Simulation summary

GGA-PBEsol predicts that S-site Br (next to 3 Sc) in a sheet of Sc2Ge2S5 (site fraction 1/20) has a substitution energy of 0.25 eV.